First-principles data

MgYAuGa (space group F-43m) (uniaxially strained by +1% along [110]) was studied in DFT-PBEsol, where its energy relative to the unstrained cell equals 0.630 meV/atom and its uniaxial stress, positive in tension equals 0.952 GPa. Within DFT-HSE06, NbAl4 (space group R-3m) is found to have a calculated band gap of 0.00 eV. Within PET-OMat-S (machine-learned potential), In2GaAlSb4 (space group Amm2) is found to have a volume of 33.2 Å³ per atom. AuIn2 (space group P4/mmm) was studied in DFT-HSE06, where its calculated band gap equals 0.00 eV. As measured, AuIn2 (Fm-3m) has a band gap of 0 eV (a metal, no gap). Sn2PbSi (space group I-42d) was studied in AM05, where its calculated band gap equals 0.00 eV. Within DFT-PBEsol, ordered W0.5Mo0.5 (space group Cmmm) is found to have a bulk modulus of 303 GPa. Within DFT-PBEsol, V3Mn (space group Cmmm) (remark: without LO-TO splitting) is found to have a highest zone-center phonon of 288 cm⁻¹. Within HISS+SOC, Cd5ZnSeS3Te2 (space group Cm) (-2% biaxial strain in the (010) plane) is found to have a calculated smallest direct gap of 1.742 eV, an energy relative to the unstrained cell of 5.808 meV/atom and a mean in-plane stress, positive in tension of -1.654 GPa. NiTe (space group R-3m) (-2% uniaxial strain along [1-100]) was studied in r²SCAN+D3(BJ), where its density of states within about 0.2 eV of the Fermi level equals 0.648 states/eV per atom, its mean Fermi velocity equals 5.199 10⁵ m/s, its energy relative to the unstrained cell equals 2.085 meV/atom and its uniaxial stress, positive in tension equals -1.610 GPa. Y3IrZn2 (space group P4/mmm) was studied in DFT-PBEsol, where its formation energy equals -0.51 eV per atom. SnHfSi2O8 (space group C2/m) was studied in DFT-r2SCAN, where its volume equals 10.0 Å³ per atom. Within PET-MAD-S 1.6+D3(BJ) (machine-learned potential), Cd2Mg3ZnS2Se4 (space group P1) is found to have a transverse speed of sound in a polycrystal of 2.139 km/s and an elastic Debye temperature of 245.4 K. PdPtNi8 (space group P4/m) was studied in PBEsol+SOC (remark: doubtful: it includes the strain energy of another functional's geometry), where its energy of mixing from PtNi4 and PdNi4 in the I4/m structure equals 0.296 meV/atom. InGa3PSb2As (space group Pmm2) (-3% uniaxial strain along [001]) was studied in DFT-r2SCAN, where its lowest optical phonon at the zone centre (negative if imaginary) equals 57.87 cm⁻¹. niobium germanium carbide MAX phase (space group P63/mmc) was studied in TPSS, where its density of states within about 0.2 eV of the Fermi level equals 0.392 states/eV per atom. ZrTiTa2Nb4Ge4 (space group I4mm) was studied in PET-OMAD-S (machine-learned potential), where its highest zone-centre vibration of the computed cell equals 295.3 cm⁻¹ and its energy of mixing from TiTaNb2Ge2 and ZrTaNb2Ge2 in the P4mm structure equals 5.250 meV/atom.